Calculated properties

Q: What does ωB97M-V with measured sublimation enthalpies give for the reaction Ir(hfac)(CO)2(g) + 1/4 CH3OH(g) → Ir(s) + Hhfac(g) + 9/4 CO(g) (Hhfac: hexafluoroacetylacetone (enol), hfac: hexafluoroacetylacetonate) (remark: this method missed its lab check)?
A: The ΔH_rxn(298 K) is 0.71 eV.

Q: What does ωB97M-V with measured sublimation enthalpies give for the reaction MoO2(acac)2(g) + H2(g) → Mo(s) + 6 CO(g) + 4 CH4(g) (acac: acetylacetonate) (remark: this method missed its lab check)?
A: The ΔH_rxn(298 K) is 2.23 eV.

Task: estimate the ωB97M-V with measured sublimation enthalpies and rev-vdW-DF2's formation energy of the solid result for the reaction TiCpCl3(g) + 17/3 SiH2Cl2(g) → TiSi2(s) + 5/3 CH3CCH(g) + 11/3 SiCl2(g) + 4/3 H2(g) + 7 HCl(g) (remark: this method missed its lab check).
Answer: ΔH_rxn(298 K) 12.36 eV

Task: estimate the ωB97M(2) with measured sublimation enthalpies result for the reaction Co(iPr-amd)2(g) → Co(s) + 2 CH3CN(g) + 5 C2H4(g) + 2 HCN(g) + 3 H2(g) (iPr-amd: N,N'-diisopropylacetamidinate) (remark: the same calculation in ωB97M-V missed its lab check).
Answer: ΔH_rxn(298 K) 8.74 eV